non-crystalline SiO$_2$ with 4.1 surface OH groups per square nanometer, reaction Ru(tmm)(CO)3 → Ru(tmm)(CO)2* + CO (Ru(tmm)(CO)3 = tricarbonyl(trimethylenemethane)ruthenium) at a full inhibitor layer of (tert-butyl)(dimethylamino)dimethylsilane (bound by SiMe2(tBu)(NMe2) + H* → SiC6H15* + C2H7N; 2.1 per nm²), supercell area of 1.45 nm² by r2SCAN+rVV10 (remark: not checked against measurements; from a constrained structure, not a true saddle; one patch of a glass that a learned potential made; the slab has a lower form) -> E$_{TS}$ relative to the separated reactants 1.57 eV, activation energy from the adsorbed state 2.23 eV, ΔE$_{TS}$, inhibited minus uninhibited surface, each at its best site 0.54 eV